The neutral Va_Mn defect in MnVSe3 (space group #6) (supercell of 30 atoms) was studied in rVV10 (remark: doubtful: the cells may be in different spin or electronic states, so their differences needn't come from the stated change), where its density of electronic states g(E) within roughly 0.4 eV on either side of the Fermi level equals 0.606 states/eV per atom, its near-EF spin polarization equals 10.89 % and its M_tot per cell equals 4.621 μ_B.

The (110) surface of Sn2Zr3Se8 (space group C2/m) (20.0 Å film) was studied in GGA-PBEsol, where its conduction band minimum below the vacuum level equals 4.7 eV.